{"formula": "SrMnO2I", "sg": "Cmcm, no. 63", "xc": "r2SCAN+U", "remark": "without scattering by spins", "lattice thermal conductivity along a at 300 K by the Boltzmann equation in r2SCAN+U [W/(m K)]": 3.13, "lattice thermal conductivity along b at 300 K by the Boltzmann equation in r2SCAN+U [W/(m K)]": 1.19, "lattice thermal conductivity along c at 300 K by the Boltzmann equation in r2SCAN+U [W/(m K)]": 7.84, "lattice thermal conductivity in its best direction at 300 K by the Boltzmann equation in r2SCAN+U [W/(m K)]": 7.84, "mean lattice thermal conductivity with one isotope of each element at 300 K by the Boltzmann equation in r2SCAN+U [W/(m K)]": 4.06}
{"formula": "Bi2NiO6", "sg": "P42/mnm, no. 136", "xc": "r2SCAN+U", "remark": "without scattering by spins", "lattice thermal conductivity along a at 300 K by the Boltzmann equation in r2SCAN+U [W/(m K)]": 10.69, "lattice thermal conductivity along b at 300 K by the Boltzmann equation in r2SCAN+U [W/(m K)]": 10.69, "lattice thermal conductivity along c at 300 K by the Boltzmann equation in r2SCAN+U [W/(m K)]": 11.20, "lattice thermal conductivity in its best direction at 300 K by the Boltzmann equation in r2SCAN+U [W/(m K)]": 11.20, "mean lattice thermal conductivity with one isotope of each element at 300 K by the Boltzmann equation in r2SCAN+U [W/(m K)]": 10.90}
{"formula": "FeTi2O2(PO4)2", "sg": "P21/c, no. 14", "xc": "r2SCAN+U", "remark": "without scattering by spins", "lattice thermal conductivity along a at 300 K by the Boltzmann equation in r2SCAN+U [W/(m K)]": 3.71, "lattice thermal conductivity along b at 300 K by the Boltzmann equation in r2SCAN+U [W/(m K)]": 3.82, "lattice thermal conductivity along c at 300 K by the Boltzmann equation in r2SCAN+U [W/(m K)]": 2.96, "lattice thermal conductivity in its best direction at 300 K by the Boltzmann equation in r2SCAN+U [W/(m K)]": 4.39, "mean lattice thermal conductivity with one isotope of each element at 300 K by the Boltzmann equation in r2SCAN+U [W/(m K)]": 3.70}
{"formula": "gamma-CuMoO4", "xc": "r2SCAN+U", "remark": "without scattering by spins", "lattice thermal conductivity along a at 300 K by the Boltzmann equation in r2SCAN+U [W/(m K)]": 3.76, "lattice thermal conductivity along b at 300 K by the Boltzmann equation in r2SCAN+U [W/(m K)]": 2.03, "lattice thermal conductivity along c at 300 K by the Boltzmann equation in r2SCAN+U [W/(m K)]": 2.63, "lattice thermal conductivity in its best direction at 300 K by the Boltzmann equation in r2SCAN+U [W/(m K)]": 3.98, "mean lattice thermal conductivity with one isotope of each element at 300 K by the Boltzmann equation in r2SCAN+U [W/(m K)]": 3.02}
{"formula": "BaSr3Mn4O12", "sg": "P-6m2, no. 187", "xc": "r2SCAN+U", "remark": "without scattering by spins", "lattice thermal conductivity along a at 300 K by the Boltzmann equation in r2SCAN+U [W/(m K)]": 2.84, "lattice thermal conductivity along b at 300 K by the Boltzmann equation in r2SCAN+U [W/(m K)]": 2.84, "lattice thermal conductivity along c at 300 K by the Boltzmann equation in r2SCAN+U [W/(m K)]": 3.69, "lattice thermal conductivity in its best direction at 300 K by the Boltzmann equation in r2SCAN+U [W/(m K)]": 3.69, "mean lattice thermal conductivity with one isotope of each element at 300 K by the Boltzmann equation in r2SCAN+U [W/(m K)]": 3.13}
{"formula": "LiMnVO4", "sg": "Cmcm, no. 63", "xc": "r2SCAN+U", "remark": "without scattering by spins", "lattice thermal conductivity along a at 300 K by the Boltzmann equation in r2SCAN+U [W/(m K)]": 6.08, "lattice thermal conductivity along b at 300 K by the Boltzmann equation in r2SCAN+U [W/(m K)]": 5.54, "lattice thermal conductivity along c at 300 K by the Boltzmann equation in r2SCAN+U [W/(m K)]": 6.96, "lattice thermal conductivity in its best direction at 300 K by the Boltzmann equation in r2SCAN+U [W/(m K)]": 6.96, "mean lattice thermal conductivity with one isotope of each element at 300 K by the Boltzmann equation in r2SCAN+U [W/(m K)]": 6.20}
{"formula": "MnSeO3", "sg": "Pnma, no. 62", "xc": "r2SCAN+U", "remark": "without scattering by spins", "lattice thermal conductivity along a at 300 K by the Boltzmann equation in r2SCAN+U [W/(m K)]": 3.46, "lattice thermal conductivity along b at 300 K by the Boltzmann equation in r2SCAN+U [W/(m K)]": 3.67, "lattice thermal conductivity along c at 300 K by the Boltzmann equation in r2SCAN+U [W/(m K)]": 3.58, "lattice thermal conductivity in its best direction at 300 K by the Boltzmann equation in r2SCAN+U [W/(m K)]": 3.67, "mean lattice thermal conductivity with one isotope of each element at 300 K by the Boltzmann equation in r2SCAN+U [W/(m K)]": 3.60}
{"formula": "3R-CuGaO2", "xc": "r2SCAN+U", "lattice thermal conductivity along a at 300 K by the Boltzmann equation in r2SCAN+U [W/(m K)]": 23.47, "lattice thermal conductivity along b at 300 K by the Boltzmann equation in r2SCAN+U [W/(m K)]": 23.47, "lattice thermal conductivity along c at 300 K by the Boltzmann equation in r2SCAN+U [W/(m K)]": 40.81, "lattice thermal conductivity in its best direction at 300 K by the Boltzmann equation in r2SCAN+U [W/(m K)]": 40.81, "free path beyond which half of the heat is carried at 300 K by the Boltzmann equation in r2SCAN+U [nm]": 122.0, "mean lattice thermal conductivity with one isotope of each element at 300 K by the Boltzmann equation in r2SCAN+U [W/(m K)]": 29.75}
{"formula": "usovite-type Ba2CaCuV2F14", "xc": "r2SCAN+U", "remark": "without scattering by spins", "lattice thermal conductivity along a at 300 K by the Boltzmann equation in r2SCAN+U [W/(m K)]": 1.04, "lattice thermal conductivity along b at 300 K by the Boltzmann equation in r2SCAN+U [W/(m K)]": 1.31, "lattice thermal conductivity along c at 300 K by the Boltzmann equation in r2SCAN+U [W/(m K)]": 1.19, "lattice thermal conductivity in its best direction at 300 K by the Boltzmann equation in r2SCAN+U [W/(m K)]": 1.31, "mean lattice thermal conductivity with one isotope of each element at 300 K by the Boltzmann equation in r2SCAN+U [W/(m K)]": 1.18}
{"formula": "Cu11O2(AsO4)6", "sg": "P-1, no. 2", "xc": "r2SCAN+U", "remark": "without scattering by spins", "lattice thermal conductivity along a at 300 K by the Boltzmann equation in r2SCAN+U [W/(m K)]": 1.87, "lattice thermal conductivity along b at 300 K by the Boltzmann equation in r2SCAN+U [W/(m K)]": 1.79, "lattice thermal conductivity along c at 300 K by the Boltzmann equation in r2SCAN+U [W/(m K)]": 2.12, "lattice thermal conductivity in its best direction at 300 K by the Boltzmann equation in r2SCAN+U [W/(m K)]": 2.12, "mean lattice thermal conductivity with one isotope of each element at 300 K by the Boltzmann equation in r2SCAN+U [W/(m K)]": 1.92}
{"formula": "NaGaW2O8", "sg": "P2/c, no. 13", "xc": "r2SCAN+U", "lattice thermal conductivity along a at 300 K by the Boltzmann equation in r2SCAN+U [W/(m K)]": 1.92, "lattice thermal conductivity along b at 300 K by the Boltzmann equation in r2SCAN+U [W/(m K)]": 2.74, "lattice thermal conductivity along c at 300 K by the Boltzmann equation in r2SCAN+U [W/(m K)]": 5.78, "lattice thermal conductivity in its best direction at 300 K by the Boltzmann equation in r2SCAN+U [W/(m K)]": 5.78, "free path beyond which half of the heat is carried at 300 K by the Boltzmann equation in r2SCAN+U [nm]": 19.7, "mean lattice thermal conductivity with one isotope of each element at 300 K by the Boltzmann equation in r2SCAN+U [W/(m K)]": 3.49}
{"formula": "Cu2CoO4", "sg": "Fd-3m, no. 227", "xc": "r2SCAN+U", "remark": "without scattering by electrons or spins", "lattice thermal conductivity along a at 300 K by the Boltzmann equation in r2SCAN+U [W/(m K)]": 40.13, "lattice thermal conductivity along b at 300 K by the Boltzmann equation in r2SCAN+U [W/(m K)]": 40.13, "lattice thermal conductivity along c at 300 K by the Boltzmann equation in r2SCAN+U [W/(m K)]": 40.13, "lattice thermal conductivity in its best direction at 300 K by the Boltzmann equation in r2SCAN+U [W/(m K)]": 40.13, "mean lattice thermal conductivity with one isotope of each element at 300 K by the Boltzmann equation in r2SCAN+U [W/(m K)]": 40.56}
{"formula": "CaVP2O7", "sg": "P-1, no. 2", "xc": "r2SCAN+U", "remark": "without scattering by spins", "lattice thermal conductivity along a at 300 K by the Boltzmann equation in r2SCAN+U [W/(m K)]": 2.89, "lattice thermal conductivity along b at 300 K by the Boltzmann equation in r2SCAN+U [W/(m K)]": 3.57, "lattice thermal conductivity along c at 300 K by the Boltzmann equation in r2SCAN+U [W/(m K)]": 2.42, "lattice thermal conductivity in its best direction at 300 K by the Boltzmann equation in r2SCAN+U [W/(m K)]": 3.62, "mean lattice thermal conductivity with one isotope of each element at 300 K by the Boltzmann equation in r2SCAN+U [W/(m K)]": 2.96}
{"formula": "CuMn2(PO4)2", "sg": "P-1, no. 2", "xc": "r2SCAN+U", "remark": "without scattering by spins", "lattice thermal conductivity along a at 300 K by the Boltzmann equation in r2SCAN+U [W/(m K)]": 7.84, "lattice thermal conductivity along b at 300 K by the Boltzmann equation in r2SCAN+U [W/(m K)]": 7.16, "lattice thermal conductivity along c at 300 K by the Boltzmann equation in r2SCAN+U [W/(m K)]": 6.51, "lattice thermal conductivity in its best direction at 300 K by the Boltzmann equation in r2SCAN+U [W/(m K)]": 8.38, "mean lattice thermal conductivity with one isotope of each element at 300 K by the Boltzmann equation in r2SCAN+U [W/(m K)]": 6.97}
{"formula": "trirutile NiSb2O6", "xc": "r2SCAN+U", "remark": "without scattering by spins", "lattice thermal conductivity along a at 300 K by the Boltzmann equation in r2SCAN+U [W/(m K)]": 28.19, "lattice thermal conductivity along b at 300 K by the Boltzmann equation in r2SCAN+U [W/(m K)]": 28.19, "lattice thermal conductivity along c at 300 K by the Boltzmann equation in r2SCAN+U [W/(m K)]": 33.74, "lattice thermal conductivity in its best direction at 300 K by the Boltzmann equation in r2SCAN+U [W/(m K)]": 33.74, "mean lattice thermal conductivity with one isotope of each element at 300 K by the Boltzmann equation in r2SCAN+U [W/(m K)]": 30.64}
{"formula": "CaMo2O4", "sg": "Fd-3m, no. 227", "xc": "r2SCAN+U", "remark": "without scattering by spins", "lattice thermal conductivity along a at 300 K by the Boltzmann equation in r2SCAN+U [W/(m K)]": 13.79, "lattice thermal conductivity along b at 300 K by the Boltzmann equation in r2SCAN+U [W/(m K)]": 13.79, "lattice thermal conductivity along c at 300 K by the Boltzmann equation in r2SCAN+U [W/(m K)]": 13.79, "lattice thermal conductivity in its best direction at 300 K by the Boltzmann equation in r2SCAN+U [W/(m K)]": 13.79, "mean lattice thermal conductivity with one isotope of each element at 300 K by the Boltzmann equation in r2SCAN+U [W/(m K)]": 14.24}
{"formula": "CaLaFeSnO6", "sg": "Pc, no. 7", "xc": "r2SCAN+U", "remark": "without scattering by spins", "lattice thermal conductivity along a at 300 K by the Boltzmann equation in r2SCAN+U [W/(m K)]": 4.01, "lattice thermal conductivity along b at 300 K by the Boltzmann equation in r2SCAN+U [W/(m K)]": 3.50, "lattice thermal conductivity along c at 300 K by the Boltzmann equation in r2SCAN+U [W/(m K)]": 3.91, "lattice thermal conductivity in its best direction at 300 K by the Boltzmann equation in r2SCAN+U [W/(m K)]": 4.02, "mean lattice thermal conductivity with one isotope of each element at 300 K by the Boltzmann equation in r2SCAN+U [W/(m K)]": 3.82}
{"formula": "LiNiMnO4", "sg": "Imma, no. 74", "xc": "r2SCAN+U", "remark": "without scattering by spins", "lattice thermal conductivity along a at 300 K by the Boltzmann equation in r2SCAN+U [W/(m K)]": 20.88, "lattice thermal conductivity along b at 300 K by the Boltzmann equation in r2SCAN+U [W/(m K)]": 23.66, "lattice thermal conductivity along c at 300 K by the Boltzmann equation in r2SCAN+U [W/(m K)]": 16.45, "lattice thermal conductivity in its best direction at 300 K by the Boltzmann equation in r2SCAN+U [W/(m K)]": 23.66, "mean lattice thermal conductivity with one isotope of each element at 300 K by the Boltzmann equation in r2SCAN+U [W/(m K)]": 20.77}
{"formula": "NiGeO2", "sg": "P1, no. 1", "xc": "r2SCAN+U", "remark": "without scattering by spins", "lattice thermal conductivity along a at 300 K by the Boltzmann equation in r2SCAN+U [W/(m K)]": 2.34, "lattice thermal conductivity along b at 300 K by the Boltzmann equation in r2SCAN+U [W/(m K)]": 3.15, "lattice thermal conductivity along c at 300 K by the Boltzmann equation in r2SCAN+U [W/(m K)]": 2.97, "lattice thermal conductivity in its best direction at 300 K by the Boltzmann equation in r2SCAN+U [W/(m K)]": 3.91, "mean lattice thermal conductivity with one isotope of each element at 300 K by the Boltzmann equation in r2SCAN+U [W/(m K)]": 2.77}
{"formula": "Dy2NiMnO6", "sg": "P21/c", "xc": "r2SCAN+U", "remark": "without scattering by spins", "lattice thermal conductivity along a at 300 K by the Boltzmann equation in r2SCAN+U [W/(m K)]": 7.05, "lattice thermal conductivity along b at 300 K by the Boltzmann equation in r2SCAN+U [W/(m K)]": 7.14, "lattice thermal conductivity along c at 300 K by the Boltzmann equation in r2SCAN+U [W/(m K)]": 7.29, "lattice thermal conductivity in its best direction at 300 K by the Boltzmann equation in r2SCAN+U [W/(m K)]": 7.86, "mean lattice thermal conductivity with one isotope of each element at 300 K by the Boltzmann equation in r2SCAN+U [W/(m K)]": 7.36}
{"formula": "LiNi3O4", "sg": "C2/m, no. 12", "xc": "r2SCAN+U", "remark": "without scattering by spins", "lattice thermal conductivity along a at 300 K by the Boltzmann equation in r2SCAN+U [W/(m K)]": 9.85, "lattice thermal conductivity along b at 300 K by the Boltzmann equation in r2SCAN+U [W/(m K)]": 10.97, "lattice thermal conductivity along c at 300 K by the Boltzmann equation in r2SCAN+U [W/(m K)]": 11.73, "lattice thermal conductivity in its best direction at 300 K by the Boltzmann equation in r2SCAN+U [W/(m K)]": 11.99, "mean lattice thermal conductivity with one isotope of each element at 300 K by the Boltzmann equation in r2SCAN+U [W/(m K)]": 10.90}
{"formula": "Y2CrSbO7", "sg": "Imma, no. 74", "xc": "r2SCAN+U", "remark": "without scattering by spins", "lattice thermal conductivity along a at 300 K by the Boltzmann equation in r2SCAN+U [W/(m K)]": 3.47, "lattice thermal conductivity along b at 300 K by the Boltzmann equation in r2SCAN+U [W/(m K)]": 4.27, "lattice thermal conductivity along c at 300 K by the Boltzmann equation in r2SCAN+U [W/(m K)]": 3.24, "lattice thermal conductivity in its best direction at 300 K by the Boltzmann equation in r2SCAN+U [W/(m K)]": 4.27, "mean lattice thermal conductivity with one isotope of each element at 300 K by the Boltzmann equation in r2SCAN+U [W/(m K)]": 3.66}
{"formula": "K2LiCuF6", "sg": "Fm-3m", "xc": "r2SCAN+U", "remark": "without scattering by spins", "lattice thermal conductivity along a at 300 K by the Boltzmann equation in r2SCAN+U [W/(m K)]": 2.31, "lattice thermal conductivity along b at 300 K by the Boltzmann equation in r2SCAN+U [W/(m K)]": 2.31, "lattice thermal conductivity along c at 300 K by the Boltzmann equation in r2SCAN+U [W/(m K)]": 2.31, "lattice thermal conductivity in its best direction at 300 K by the Boltzmann equation in r2SCAN+U [W/(m K)]": 2.31, "mean lattice thermal conductivity with one isotope of each element at 300 K by the Boltzmann equation in r2SCAN+U [W/(m K)]": 2.32}
{"formula": "Co3(P2O7)2", "sg": "P21/c, no. 14", "xc": "r2SCAN+U", "remark": "without scattering by spins", "lattice thermal conductivity along a at 300 K by the Boltzmann equation in r2SCAN+U [W/(m K)]": 2.31, "lattice thermal conductivity along b at 300 K by the Boltzmann equation in r2SCAN+U [W/(m K)]": 1.34, "lattice thermal conductivity along c at 300 K by the Boltzmann equation in r2SCAN+U [W/(m K)]": 2.36, "lattice thermal conductivity in its best direction at 300 K by the Boltzmann equation in r2SCAN+U [W/(m K)]": 2.45, "mean lattice thermal conductivity with one isotope of each element at 300 K by the Boltzmann equation in r2SCAN+U [W/(m K)]": 2.02}